{"compound": "OH/H-terminated Si(100)-(2×1) (one of each per dimer, all OH on the same side of the dimer row)", "system": "bis(cyclopentadienyl)ruthenium adsorbed, 1.18 nm² cell", "method": "transition-state theory on rev-vdW-DF2//r2SCAN+rVV10", "remark": "not checked against measurements", "E_a(molecular desorption, 250 °C) in the Arrhenius rate law [eV]": 0.66, "log10 of the rate constant for non-dissociative desorption in s⁻¹ at 150 °C": 8.7, "log10 of the rate constant for non-dissociative desorption in s⁻¹ at 250 °C": 10.2, "log10 of the rate constant for non-dissociative desorption in s⁻¹ at 350 °C": 11.2, "log10 of the rate constant for non-dissociative desorption in s⁻¹ at 450 °C": 11.9}
{"compound": "TiN(100) (clean surface)", "system": "H2 adsorbed on a full inhibitor layer of hexafluoroacetylacetone (enol) (bound by Hhfac → C5HO2F6* + ½ H2; 2.8 per nm²), 1.78 nm² cell, gas at 10 Pa", "method": "transition-state theory on r2SCAN+rVV10", "remark": "this method missed its lab check on layers' densities and losses", "log₁₀ of the equilibrium fractional surface coverage of the undissociated molecule at 250 °C, reactions excluded": -8.1}
{"compound": "clean Cu(111)", "system": "reaction Ru(PhEt)(Et-chd) → Ru(PhEt)* + Et-chd* (Ru(PhEt)(Et-chd) = (1-ethyl-1,4-cyclohexadiene)(ethylbenzene)ruthenium) at a full inhibitor layer of 3-hexyne (bound by hexyne → C6H9* + ½ H2; 2.7 per nm²), 1.48 nm² cell", "method": "optB88-vdW//r2SCAN+rVV10", "remark": "not checked against measurements; a surface atom is drawn up, over an unknown barrier; from a constrained structure, not a true saddle", "ΔE_TS (vs. separated reactants) [eV]": 2.60, "activation energy from the adsorbed state [eV]": 3.48, "change in transition-state energy due to the inhibitor (inhibited − uninhibited, most favorable site on each) [eV]": 2.78}
{"compound": "amorphous HfO2 with 6.7 OH/nm²", "system": "reaction O-H* + Hf(NMe2)4 → O-Hf(NMe2)3* + HNMe2 (Hf(NMe2)4 = tetrakis(dimethylamido)hafnium) at a full inhibitor layer of p-toluidine (bound by toluidine + OH* → C7H8N* + H2O; 4.2 per nm²), 1.19 nm² cell, gas at 10 Pa", "method": "transition-state theory on optB88-vdW//r2SCAN+rVV10", "remark": "not checked against measurements; from a constrained structure, not a true saddle; one patch of a glass that a learned potential made; the final products' energy is unknown; with estimated vibrations", "base-10 logarithm of the per-site net rate in s⁻¹ at 150 °C, assuming no competing reactions": -66.9, "base-10 logarithm of the per-site net rate in s⁻¹ at 250 °C, assuming no competing reactions": -55.2, "base-10 logarithm of the per-site net rate in s⁻¹ at 350 °C, assuming no competing reactions": -47.2}
{"compound": "Si0.5Ge0.5(100) with Si–Ge dimers each carrying OH on the Si and H on the Ge, the OH alternating sides along the row", "system": "reaction O-H* + MoO2Cl2 → O-MoOCl2(OH)*, 1.22 nm² cell", "method": "rev-vdW-DF2//r2SCAN+rVV10", "remark": "r2SCAN+rVV10 missed its lab check on barriers; one random arrangement of the alloy", "ΔE_TS (vs. separated reactants) [eV]": 0.10}
{"compound": "amorphous SiO2 with 4.1 OH per nm², carrying the product of O-H* + Mo(MeCp)(CO)2(NO) → O-Mo(CO)2(NO)* + MeCpH", "system": "reaction Mo(CO)2(NO)* + H2 → Mo(CO)(NO)(H2)* + CO, 1.45 nm² cell, gas at 10 Pa", "method": "transition-state theory on ωB97M-V//r2SCAN+rVV10", "remark": "not checked against measurements; one patch of a glass that a learned potential made; the saddle may be that of another motion; the slab has a lower form", "Arrhenius activation energy E_a with the adsorbed state as initial state, T = 250 °C [eV]": 1.18, "log10 of the rate constant from the adsorbed state in s⁻¹ at 250 °C": 1.8, "log10 of the backward rate constant (s⁻¹) at 250 °C": 12.0, "decadic logarithm of the reaction probability per incident molecule at 250 °C": -10.8}
{"compound": "bare Mo(110)", "system": "MoCl5 adsorbed on a full inhibitor layer of hexanethiol (bound by HexSH → C6H13S* + ½ H2; 5.9 per nm²), less one molecule per cell,, 1.54 nm² cell", "method": "transition-state theory on rev-vdW-DF2//r2SCAN+rVV10", "remark": "not checked against measurements; it binds more strongly between the inhibitors; the adsorbed precursor is ionized, so this holds only at about one per cell; the reference layer relaxed to a lower form; with estimated vibrations", "E_a(molecular desorption, 400 °C) in the Arrhenius rate law [eV]": 1.29, "log10 of the rate constant for non-dissociative desorption in s⁻¹ at 250 °C": 4.4, "log10 of the rate constant for non-dissociative desorption in s⁻¹ at 400 °C": 7.2, "log10 of the rate constant for non-dissociative desorption in s⁻¹ at 550 °C": 8.9}
{"compound": "amorphous Al2O3 with 7.2 OH per nm²", "system": "reaction MoCl5 → MoCl4* + Cl* at a full inhibitor layer of (dimethylamino)dimethyl(3,3,3-trifluoropropyl)silane (bound by SiMe2(C2H4CF3)(NMe2) + H* → SiC5H10F3* + C2H7N; 1.8 per nm²), 1.11 nm² cell, gas at 10 Pa", "method": "transition-state theory on optB88-vdW//r2SCAN+rVV10", "remark": "not checked against measurements; an unconfirmed saddle; one patch of a glass that a learned potential made; other bonds change too; the slab has a lower form; with estimated vibrations", "Arrhenius activation energy E_a with the adsorbed state as initial state, T = 400 °C [eV]": 0.94, "log10 of the rate constant from the adsorbed state in s⁻¹ at 400 °C": 6.2, "log10(r_fwd / s⁻¹) per site at 400 °C, reverse reaction neglected": -2.9}
{"compound": "clean W(110)", "system": "reaction MoO2Cl2 → MoOCl2* + O* at a full inhibitor layer of butanethiol (bound by BuSH → C4H9S* + ½ H2; 6.1 per nm²), less one molecule per cell,, 1.48 nm² cell", "method": "r2SCAN+rVV10", "remark": "the reference layer relaxed to a lower form", "transition-state Bader charge of the reacting Mo atom [e]": 1.18, "transition-state Bader charge of the reacting O atom [e]": -1.18}
{"compound": "amorphous Ta2O5 with 4.7 OH per nm², carrying the product of O-H* + Ru(acac)2(CO)2 → O-Ru(acac)(CO)2* + Hacac", "system": "reaction Ru(acac)(CO)2* + H2 → RuH(CO)2* + Hacac, 1.27 nm² cell", "method": "ωB97M-V//r2SCAN+rVV10", "remark": "not checked against measurements; a lower path may exist; one patch of a glass that a learned potential made; the precursor's own reaction is doubtful; the reference surface relaxed to a lower form; the slab has a lower form", "activation energy from the adsorbed state [eV]": 1.68, "ΔE_TS (vs. separated reactants) [eV]": 1.58}
{"compound": "clean Ru(0001)", "system": "reaction C6H17N2Si* → CH2* + C5H15N2Si* at a full inhibitor layer of bis(dimethylamino)dimethylsilane (bound by SiMe2(NMe2)2 → SiC6H17N2* + ½ H2; 1.9 per nm²), 1.57 nm² cell", "method": "RPBE//r2SCAN+rVV10", "remark": "r2SCAN+rVV10 missed its lab check on layers' densities and losses; the products may lie far above their lowest places", "energy change of reaction, with the products still adsorbed [eV]": -0.09}
{"compound": "hydroxyl-covered wurtzite ZnO(0001) (bridging OH coverage 5.6 nm⁻²)", "system": "reaction Ru(EtCp)2 → Ru(EtCp)* + EtCp* (Ru(EtCp)2 = bis(ethylcyclopentadienyl)ruthenium) at a full inhibitor layer of butanethiol (bound by BuSH + OH* → C4H9S* + H2O; 5.5 per nm²), 1.44 nm² cell, gas at 10 Pa", "method": "transition-state theory on HSE06-D3(BJ)//r2SCAN+rVV10", "remark": "not checked against measurements; from a constrained structure, not a true saddle; the final products' energy is unknown; the polar slab has an unscreened field; with estimated vibrations", "base-10 logarithm of the per-site net rate in s⁻¹ at 150 °C, assuming no competing reactions": -116.9, "base-10 logarithm of the per-site net rate in s⁻¹ at 250 °C, assuming no competing reactions": -94.8, "base-10 logarithm of the per-site net rate in s⁻¹ at 350 °C, assuming no competing reactions": -79.7}
{"compound": "hydroxylated hexagonal La2O3(0001) (10.0 OH/nm²)", "system": "MoO2Cl2 adsorbed, 1.20 nm² cell", "method": "r2SCAN+rVV10", "remark": "not checked against measurements; includes a surface proton's move; the slab has a lower form; the surface has many forms, and lower ones may exist", "energy change on adsorption of the intact molecule (negative if bound) [eV]": -3.17}
{"compound": "amorphous TiO2 with 4.1 OH per nm², carrying the product of O-H* + Mo(cht)(CO)3 → O-Mo(CO)3(cht·H)*", "system": "reaction Mo(CO)3(cht·H)* + H2 → MoH(CO)3(cht·H)* + H* (with that H on an atom that held the fragment), 1.46 nm² cell, gas at 10 Pa", "method": "transition-state theory on ωB97M-V//r2SCAN+rVV10", "remark": "not checked against measurements; a higher saddle may lie on the way; one patch of a glass that a learned potential made; with estimated vibrations", "Arrhenius activation energy E_a with the adsorbed state as initial state, T = 250 °C [eV]": 1.24, "log10 of the rate constant from the adsorbed state in s⁻¹ at 250 °C": 5.3, "log10 of the backward rate constant (s⁻¹) at 250 °C": 5.1, "log10(r_fwd / s⁻¹) per site at 250 °C, reverse reaction neglected": -3.2}
{"compound": "amorphous MoO3 with 4.1 OH per nm² (a model of molybdenum's native oxide), carrying the product of O-H* + MoO2(acac)2 → O-MoO2(acac)* + Hacac", "system": "reaction MoO2(acac)* + H2 → MoHO(OH)(acac)*, 1.46 nm² cell", "method": "rev-vdW-DF2//r2SCAN+rVV10", "remark": "not checked against measurements; one patch of a glass that a learned potential made; the precursor's own reaction is doubtful", "ΔE_TS (vs. separated reactants) [eV]": 1.65, "energy of the adsorbed products relative to the separated reactants [eV]": 0.64}